Computed values

| Formula | Symmetry | System | Theory | Remark | Result | lab value |
|---|---|---|---|---|---|---|
| Ca4IrO6 | R-3c | Ga substituting for Ir, 1 in 4 | B1WC | - | theoretical E_gap (HOMO-LUMO) 0.000 eV; M_tot per cell 4 Bohr magnetons; largest on-site spin moment 0.874 Bohr magnetons | - |
| trigonal ZrP2O6F2 | No. 147 | neutral missing phosphorus atom (V_P), simulation box of 33 atoms | r²SCAN+D3(BJ) | doubtful | M_tot per cell 5 Bohr magnetons | - |
| monoclinic Hf2Pt2Se3Te5 | No. 8 | - | r²SCAN | doubtful: it includes the strain energy of another functional's geometry | formation enthalpy -0.76 eV per atom | - |
| monoclinic Ag2In2SiSe6 | No. 9 | neutral missing selenium atom (V_Se) (site 3 of 6), simulation box of 44 atoms | HSE | - | theoretical largest eigenvalue gap in the neighborhood of the Fermi level 1.658 eV; theoretical E_gap (HOMO-LUMO) 1.658 eV | undoped Ag2In2SiSe6 (Cc): optical gap 1.68 eV (single crystal, 300 K) |
| orthorhombic TiW2NbO8 | No. 47 | - | r²SCAN | - | lattice parameter a 2.827 Å; length of lattice vector b 6.857 Å; c 6.919 Å | - |
| orthorhombic NbPt2(110) | No. 71 | 9.1 Å slab | HISS | - | workfunction 4.92 eV | - |
| tetragonal Zr5Ru4Ni | No. 123 | - | HSE12s | - | density of states N(E) averaged over approximately E_F ± 0.2 eV 0.509 states/eV per atom | - |
| tetragonal NbAu4(001) | No. 139 | 10.2 Å slab | HSE | - | density of states N(E) averaged over approximately E_F ± 0.2 eV 0.332 states/eV per atom | - |
| Rb2SnZn2Te4 | C2/m | (010) surface, 8.9 Å film | r²SCAN | - | surface energy σ 0.25 J m-2 | - |
| trigonal Na6OTe2 | No. 164 | - | GGA-PBEsol | - | elastic Debye temperature θ_D 258.2 K | - |
| monoclinic Sn4SiGe5 | No. 8 | neutral missing tin atom (V_Sn) (site 3 of 4), 30-atom host supercell, chemical potentials taken from the elemental phases | GGA-PBEsol | - | E_form 1.37 eV | - |
| orthorhombic TiMoPt2Al4 | No. 25 | - | vdW-DF3-opt1 | - | density of states N(E) averaged over approximately E_F ± 0.4 eV 0.720 states/eV per atom | - |